formula	space group	case	functional	remark	work function [eV]
CuPt3Y2 (10-10)	No. 194	4.7 Å thick layer	r2SCAN+SOC	-	3.55
Al4InPSb4 (100)	No. 82	4.8 Å thick layer	HSE06	-	4.98
Li3NdBi2	P-3m1	(10-10) surface, 4.0 Å film	PBEsol	-	3.28
AuCu3-type Ir3U (111)	-	11.6 Å thick layer	MVS	-	4.17
In6Co4Ca (001)	No. 121	14.3 Å thick layer	PBEsol	-	4.30
ZrRuPdGa	I-4m2	(100) surface, 8.4 Å film	r2SCAN	-	3.99
SrNiGe3	I4mm	(100) surface, 6.5 Å film	PBEsol	-	3.92
IrAlO4	Cmmm	(100) surface, 6.2 Å film	r2SCAN	-	7.31
Ni3Pt2Co (11-20)	No. 156	7.9 Å thick layer	HSE06	-	4.63
V3CoNi2Si3	P3m1	(11-20) surface, 7.4 Å film	SOGGA	-	4.16
InBaP (100)	No. 62	7.6 Å thick layer	r2SCAN+SOC	-	3.23
BaIrO3	P63mc	(10-10) surface, 19.8 Å film	mBEEF	-	3.12
RhPt8Pd2	C2/m	(001) surface, 5.9 Å film	r2SCAN	-	5.04
CoTe2 (cobalt ditelluride)	No. 12	(100) facet, 9.6 Å thick layer	r2SCAN	-	4.93
NiB (nickel monoboride)	No. 62	(010) facet, 8.9 Å thick layer	BEEF-vdW	-	5.55
Ga5InMg6 (010)	No. 12	19.3 Å thick layer	r2SCAN	-	3.81
Sn2RhLa (001)	No. 63	9.2 Å thick layer	PBEsol	-	4.11
PtNiCu2Al6	Cm	(010) surface, 8.3 Å film	PBEsol	-	4.75
Pd5Te (100)	No. 65	8.1 Å thick layer	HSE06	-	4.88
La2CaTe3 (10-10)	No. 164	15.5 Å thick layer	PBEsol	-	3.30
PuGe3 (111)	No. 221	4.8 Å thick layer	PBEsol	not the ground state	3.46
PdCo2La6 (11-20)	No. 162	10.4 Å thick layer	PBEsol	-	2.68
Mn3Ge (10-11)	No. 194	15.0 Å thick layer	r2SCAN	doubtful	3.96
Al4Cu3Ir4Mo (100)	No. 5	8.1 Å thick layer	vdW-DF3-opt1	-	4.94